First-principles data

P4/nmm LaCuOS(102) on F-43m InP(110)
functional: r²SCAN+rVV10 with HSE06 band edges
valence band offset of LaCuOS with respect to InP: -0.0488 eV
conduction band offset of LaCuOS with respect to InP: 1.43 eV

RbLaS2(0001) grown on InP(111)A, coincidence cell 3
functional: r²SCAN+rVV10 with HSE06 band edges
valence band offset of RbLaS2 with respect to InP: 0.789 eV
conduction band offset of RbLaS2 with respect to InP: 2.83 eV

ZnSe(110) grown on Bi2SiO5(100)
functional: r²SCAN+rVV10 with HSE06 band edges
valence band offset of ZnSe with respect to Bi2SiO5: 1.90 eV
conduction band offset of ZnSe with respect to Bi2SiO5: 0.502 eV

InSb(100) grown on BaSnF6(11-20)
functional: r²SCAN+rVV10 with HSE06 band edges
valence band offset of InSb with respect to BaSnF6: 7.09 eV
conduction band offset of InSb with respect to BaSnF6: -0.569 eV

R-3c IrF3(0001) on F-43m BAs(110)
functional: r²SCAN+rVV10 with HSE06 band edges
valence band offset of IrF3 with respect to BAs: -0.855 eV
conduction band offset of IrF3 with respect to BAs: 0.621 eV

Ba4Sb2O(001) grown on BaTe3(001)
functional: r²SCAN+rVV10 with HSE06 band edges
valence band offset of Ba4Sb2O with respect to BaTe3: 1.74 eV
conduction band offset of Ba4Sb2O with respect to BaTe3: 1.32 eV

I4/mmm Na2HgO2(001) on Fd-3m Si(100)
functional: r²SCAN+rVV10 with HSE06 band edges
valence band offset of Na2HgO2 with respect to Si: -0.301 eV
conduction band offset of Na2HgO2 with respect to Si: 1.37 eV

ZrS2(0001) grown on YInO3(11-20)
functional: r²SCAN+rVV10 with HSE06 band edges
valence band offset of ZrS2 with respect to YInO3: -0.112 eV
conduction band offset of ZrS2 with respect to YInO3: -2.02 eV

P-43m Cu3NbS4(110) on Fd-3m Si(110), fit 3
functional: r²SCAN+rVV10 with HSE06 band edges
valence band offset of Cu3NbS4 with respect to Si: -1.00 eV
conduction band offset of Cu3NbS4 with respect to Si: 0.458 eV

P212121 KAs(001) on I-42d CuInS2(110)
functional: r²SCAN+rVV10 with HSE06 band edges
valence band offset of KAs with respect to CuInS2: 0.651 eV
conduction band offset of KAs with respect to CuInS2: 0.809 eV

cubic C(110) grown on Cu2HgSiTe4(110)
functional: r²SCAN+rVV10 with HSE06 band edges
valence band offset of C with respect to Cu2HgSiTe4: -1.13 eV
conduction band offset of C with respect to Cu2HgSiTe4: 3.48 eV

SrO(100) grown on CaSnF6(11-20)
functional: r²SCAN+rVV10 with HSE06 band edges
valence band offset of SrO with respect to CaSnF6: 6.38 eV
conduction band offset of SrO with respect to CaSnF6: 3.19 eV

CaGa4O7(100) grown on SiSe2(110)
functional: r²SCAN+rVV10 with HSE06 band edges
valence band offset of CaGa4O7 with respect to SiSe2: -0.465 eV
conduction band offset of CaGa4O7 with respect to SiSe2: 1.36 eV

Ge4As2Te7(0001) grown on CdBr2(0001) [4H polytype]
functional: r²SCAN+rVV10 with HSE06 band edges
valence band offset of Ge4As2Te7 with respect to CdBr2: 3.61 eV
conduction band offset of Ge4As2Te7 with respect to CdBr2: -0.118 eV

F-43m GaP(111)B on Fm-3m CeO2(111), fit 2
functional: r²SCAN+rVV10 with HSE06 band edges
valence band offset of GaP with respect to CeO2: 2.42 eV
conduction band offset of GaP with respect to CeO2: 1.15 eV

Fm-3m Na2O(111) on Pnma Ca3AsN(110)
functional: r²SCAN+rVV10 with HSE06 band edges
valence band offset of Na2O with respect to Ca3AsN: -2.08 eV
conduction band offset of Na2O with respect to Ca3AsN: -0.122 eV